Calculated properties

Crystal & Symmetry & Method & Remark & Result \\
\hline
Ge3S4Te2 & P3m1 & HSE06 & doubtful: it includes the strain energy of another functional's geometry & energy of formation -0.04 eV/atom \\
monoclinic ordered HgS0.25Se0.5Te0.25 & C2/m & r2SCAN+SOC & - & calculated band gap 0.00 eV \\
Ta3MoGe2C2 & P3m1 & GGA-PBEsol & - & phonon-limited resistivity at 300 K 24.8 μΩ cm \\
rhombohedral Ba3Bi2O8 & R-3m & GGA-PBEsol & - & lowest optical phonon at the zone centre (negative if imaginary) -90.16 cm⁻¹; mean electronic relative permittivity 4.638; long-wavelength refractive index (mean over directions) 2.154 \\
HgAl4Sb4S & R3m & PET-OMat-S (machine-learned potential) & - & shear modulus (Hill average) 24.74 GPa; Young's modulus (Hill average) 63.23 GPa; elastic constant C11 83.49 GPa; elastic constant C12 29.49 GPa; elastic constant C13 26.51 GPa; elastic constant C33 94.86 GPa \\
tetragonal ScAl2N3 & I-4m2 & r²SCAN & - & calculated smallest direct gap 2.888 eV \\
rhombohedral Ga4C3 & R-3m & HISS & - & volume 12.1 Å³/atom \\
AgTlTe & P-6m2 & LDA & - & calculated band gap 0.00 eV \\